Calculated properties

Q: What does rVV10 give for Br6CdGe2 (space group P-3m1)?
A: The cell volume per atom is 29.8 A^3/atom.

Task: estimate the DFT-PBEsol result for CoNiCu (space group P3m1).
Answer: cell volume per atom 10.7 A^3/atom